orthorhombic rhodium monosilicide (RhSi) (Pnma, #62), interstitial Li diffusion, axes b < a < c / r²SCAN (remark: not checked against measurements) / migration barrier (along [010]): 1.26 eV / migration barrier (within the (100) plane): 1.33 eV / migration barrier (in all three dimensions): 2.04 eV / solution energy at the highest saddle (against bulk Li): 2.21 eV
hexagonal niobium(III) nitride (NbN) (P-6m2, #187), interstitial Be diffusion / PBEsol on r²SCAN geometries (remark: not checked against measurements) / migration barrier (within the (001) plane): 4.85 eV / upper bound on the migration barrier (in all three dimensions): 5.38 eV / solution energy at the highest saddle (against bulk Be): 7.01 eV
cubic niobium(IV) carbide (NbC) (Fm-3m, #225), interstitial Sb diffusion / PBEsol on r²SCAN geometries (remark: not checked against measurements; the ideal crystal is unstable in this method; a lower path may be missing) / migration barrier (in all three dimensions): 4.55 eV / solution energy at the highest saddle (against bulk Sb): 15.65 eV / migration barrier as a true interstitial, never resting on a host atom's site: 1.49 eV
diffusion of the interstitial O along the coincidence interface of C54 TiSi2(001) with two sheets of graphene, matched at 1:4 surface cells, rotated by 0.1°, graphene strained by -2.8% and -3.4%, with a the shortest axis and c the longest / RPBE+D4 (remark: the same calculation in r2SCAN missed its lab check; an idealized interface) / migration barrier (along [110]): 1.56 eV
diffusion of the interstitial H in bulk tetragonal WSi2 / RPBE (remark: the same calculation in r2SCAN missed its lab check) / migration barrier: 0.31 eV
hexagonal tantalum disilicide (TaSi₂) (P6₂22, #180), vanadium diffusion via vacancies, on Ta's site, paired with a vacancy of Ta / RPBE on r²SCAN geometries (remark: not checked against measurements; an upper bound; activation energies built on it missed their lab check) / migration barrier (in all three dimensions): 5.31 eV / top of the highest hop in which the guest moves (above the lowest guest-vacancy pair): 5.04 eV
orthorhombic zirconium disilicide (ZrSi₂) (Cmcm, #63), Ge diffusion via vacancies, on Si's site, paired with a vacancy of Si, axes c < a < b / r²SCAN (remark: not checked against measurements; activation energies built on it missed their lab check) / migration barrier (within the (010) plane): 1.36 eV / upper bound on the migration barrier (in all three dimensions): 1.89 eV / top of the highest hop in which the guest moves (above the lowest guest-vacancy pair): 1.15 eV
diffusion of the pair of substitutional P and a vacancy on Al sites along the Σ5 (310)[001] symmetric tilt grain boundary in CsCl-type RhAl / RPBE (remark: not checked against measurements; a path might leave an antisite behind) / migration barrier (along [1-30]): 3.28 eV / migration barrier in the easiest direction minus the bulk's: -0.70 eV / migration barrier in the easiest direction minus the bulk's, plus the segregation energy: -2.05 eV
orthorhombic dinickel silicide (Ni₂Si) (Pnma, #62), interstitial Fe diffusion, axes b < a < c / optB86b-vdW on r²SCAN geometries (remark: not checked against measurements) / migration barrier (along [010]): 0.76 eV / migration barrier (within the (001) plane): 0.80 eV / migration barrier (in all three dimensions): 0.84 eV / solution energy at the highest saddle (against bulk Fe): 3.96 eV / energy of the true interstitial above the lowest form, where it takes a host atom's site: 0.33 eV / migration barrier as a true interstitial, never resting on a host atom's site: 1.18 eV
TiSi (Pnma), Ir migration by the interstitial mechanism, axes b < c < a / r²SCAN (remark: not checked against measurements) / migration barrier (along [010]): 1.72 eV / migration barrier (in all three dimensions): 1.75 eV / solution energy at the highest saddle (against bulk Ir): 4.76 eV
diffusion of the pair of substitutional C and a vacancy on Si sites in bulk tetragonal MoSi2 / RPBE (remark: the same calculation in r2SCAN missed its lab check) / migration barrier: 1.37 eV
diffusion of the pair of substitutional Ru and a vacancy on Ti sites along the (011) twin boundary in C54 TiSi2, with a the shortest axis and c the longest / r²SCAN (remark: not checked against measurements) / migration barrier (along [01-1]): 4.12 eV